{"compound": "Ni9Zn2Sb", "space_group": "P4/mmm", "system": "P_Sb center, site fraction 1/4", "method": "MACE-MPA-0 (machine-learned potential)", "substitution energy [eV]": -0.5}